Computed values

Calculations on a Cl atom (bonded to Ta; one of 5 alike) of intact adsorbed TaCl5 on dried amorphous SiO2, with strained, exposed Si and 1.4 free OH per nm² (coverage 0.69 per nm²) with PBEsol ΔSCF on r2SCAN+rVV10 geometries (remark: not checked against measurements; one small patch, and a learned potential made the glass; the surface is metastable, as it has a lower form; at best metastable, as a reacted form is lower; a bond of the surface opens) yield a Cl 2p3/2 XPS peak shift on the binding-energy scale (zero at Cl bonded to Ta in gas-phase TaCl$_{5}$, with its heavy neighbor 2.27 Å away) of -3.06 eV.